{"formula": "gas-phase silylation Pt(CH3)2(cod) + SiH4 → Pt(SiH3)(CH3)(cod) + CH4", "case": "cod: 1,5-cyclooctadiene", "xc": "PW6B95-D3(BJ)//ωB97X-D3(BJ)", "remark": "not checked against measurements", "reaction enthalpy ΔHr (298 K) [kJ/mol]": -100.0}
{"formula": "gas-phase reaction Al(N(CH3)2)2(dmap) → Al(N(CH3)2)2 + dmap", "case": "dmap: 1-dimethylamino-2-propoxide", "xc": "r2SCAN-D4//PBE0-D3(BJ)", "remark": "not checked against measurements", "heat of reaction, ΔH, at 298 K [kJ/mol]": 515.9}